First-principles data

1. Nb6TaC7 (R-3m, No. 166), Bi at the Nb position (site 1 of 3), doped with 16.7% bismuth: DFT-PBE (remark: doubtful: the average over energy may be far from the value at the Fermi level itself, and can even change the other way) DOS near EF (about ±0.4 eV) 0.353 states/eV per atom
2. Ge2PbC3 (P3m1, No. 156), P at the Pb position, 1 out of 4: DFT-PBE DOS near EF (about ±0.4 eV) 0.206 states/eV per atom
3. CuIrBeLi (F-43m, No. 216), Ni at the Ir position, doped with 12.5% nickel: DFT-PBE (remark: doubtful) DOS near EF (about ±0.4 eV) 0.250 states/eV per atom
4. actinium (Fm-3m, No. 225), Cs on a lattice site, doped with 6.25% cesium: DFT-r2SCAN DOS near EF (about ±0.4 eV) 1.481 states/eV per atom
5. Al5Ag (C2/m, No. 12), Pd at the Ag position, 1 out of 6: DFT-r2SCAN DOS near EF (about ±0.4 eV) 0.319 states/eV per atom
6. Mo4MnPtNi2 (P4/mmm): DFT (LDA) DOS near EF (about ±0.4 eV) 0.725 states/eV per atom
7. WNbSe2Te2 (P-6m2, No. 187), neutral Nb on the W site, periodic cell with 24 atoms: DFT (LDA) (remark: doubtful: the average over energy may be far from the value at the Fermi level itself, and can even change the other way) DOS near EF (about ±0.4 eV) 0.639 states/eV per atom
8. TiHfNiFeO6 (R3, No. 146): DFT-PBE (remark: doubtful) DOS near EF (about ±0.4 eV) 0.750 states/eV per atom, spin polarisation in the vicinity of the Fermi level -30.34 %
9. ordered Mg2.5Zn2.5Ag (Pm, No. 6): DFT-PBEsol DOS near EF (about ±0.4 eV) 0.317 states/eV per atom
10. CuC2N2S2 (P-1, No. 2): PBE+D3(BJ) DOS near EF (about ±0.4 eV) 0.276 states/eV per atom
11. MoTa (Pm-3m, No. 221): optB88-vdW DOS near EF (about ±0.4 eV) 0.704 states/eV per atom, Voigt–Reuss–Hill shear modulus 82.64 GPa, E_VRH 221.8 GPa, Poisson's ratio (Voigt–Reuss–Hill average) 0.342, longitudinal wave velocity of the polycrystalline aggregate 5.011 km/s, polycrystalline shear wave velocity 2.458 km/s
12. LiHg3 (P63/mmc): DFT (LDA) DOS near EF (about ±0.4 eV) 0.270 states/eV per atom
13. actinium nitride (P63mc, No. 186): DFT-PBEsol DOS near EF (about ±0.4 eV) 0.105 states/eV per atom
14. B2 RuAl (Pm-3m, No. 221): r2SCAN+rVV10 DOS near EF (about ±0.4 eV) 0.703 states/eV per atom
15. Au2ZnCd (P2/m): DFT-PBE DOS near EF (about ±0.4 eV) 0.290 states/eV per atom
16. Al2W3Ti3C4 (P-3m1, No. 164): DFT-PBE DOS near EF (about ±0.4 eV) 0.418 states/eV per atom
17. vacancy-ordered double perovskite WRb2Cl6 (Fm-3m, No. 225), neutral native W interstitial, periodic cell with 36 atoms: DFT (LDA) (remark: doubtful: the average over energy may be far from the value at the Fermi level itself, and can even change the other way) DOS near EF (about ±0.4 eV) 0.714 states/eV per atom
18. Mn3Co3AsSbP (P-6): DFT (LDA) DOS near EF (about ±0.4 eV) 0.818 states/eV per atom, spin polarisation in the vicinity of the Fermi level -39.77 %, maximum atom-resolved spin moment 2.781 Bohr magnetons
19. Cu3Co3FeNb (P-4m2, No. 115), Zn at the Co position (next to 4 Co, 4 Cu and 4 Nb), doped with 16.7% zinc: DFT-PBE DOS near EF (about ±0.4 eV) 0.890 states/eV per atom, spin polarisation in the vicinity of the Fermi level -30.39 %, total magnetization of the cell 7.901 Bohr magnetons, maximum atom-resolved spin moment 2.761 Bohr magnetons
20. RhLi4H4 (I4/m, No. 87): DFT-PBEsol DOS near EF (about ±0.4 eV) 0.140 states/eV per atom
21. TiFe (Pm-3m), Co substituting for Fe, 25% Co: PW91 DOS near EF (about ±0.4 eV) 0.595 states/eV per atom, spin polarisation in the vicinity of the Fermi level 24.99 %, total magnetization of the cell 0.783 Bohr magnetons, maximum atom-resolved spin moment 0.659 Bohr magnetons
22. CoCuAl2 (P4/mmm), Cd substituting for Al, 1 in 16: DFT-r2SCAN (remark: doubtful: the cells may be in different spin or electronic states, so their differences needn't come from the stated change) DOS near EF (about ±0.4 eV) 0.305 states/eV per atom, spin polarisation in the vicinity of the Fermi level 1.47 %, total magnetization of the cell 4.678 Bohr magnetons, maximum atom-resolved spin moment 0.758 Bohr magnetons
23. L10 NiCu (P4/mmm, No. 123): PW91 (remark: doubtful) DOS near EF (about ±0.4 eV) 1.073 states/eV per atom
24. Rh3YB (R-3m, No. 166), Zr at the Y position, 1 out of 7: DFT-PBEsol (remark: doubtful) DOS near EF (about ±0.4 eV) 0.498 states/eV per atom